crystal & symmetry & functional & result \\
\hline
C14H13NOS & P21 & r²SCAN+rVV10 & electron effective mass perpendicular to the bc plane 2.7 m_e; electron mass parallel to the c-axis 40 m_e \\
Pb2Sb2S5 & Pnma & r²SCAN+rVV10 & electron mass parallel to the b-axis 0.19 m_e; electron mass parallel to the c-axis 1.2 m_e; electron effective mass along a 2.6 m_e \\
CsTlPaBr6 & P-31c & r²SCAN+rVV10 & effective mass of electrons in the (001) plane 11 m_e; electron mass parallel to the c-axis 13 m_e \\
C6H8O5 & P2/c & r²SCAN+rVV10 & electron mass parallel to the b-axis 1.2 m_e; effective electron mass at 16° to the a* axis 1.4 m_e; electron effective mass me* at 16° from c 2.1 m_e \\
BaZn2(AsO4)2 & R-3 & r2SCAN meta-GGA & effective mass of electrons in the (001) plane 0.36 m_e; electron mass parallel to the c-axis 0.49 m_e \\
C12H12CoN10O10S2 & P-1 & r²SCAN+rVV10 & me* at 5° from b 5.4 m_e; electron effective mass in a direction tilted 12 degrees from the a axis 23 m_e \\
LiSi2B & P42/nmc & r2SCAN meta-GGA & effective mass of electrons in the (001) plane 0.41 m_e; electron mass parallel to the c-axis 1.4 m_e \\
stannite-type Cu2MgSnSe4 & - & r2SCAN meta-GGA & effective mass of electrons in the (001) plane 0.087 m_e; electron mass parallel to the c-axis 0.080 m_e \\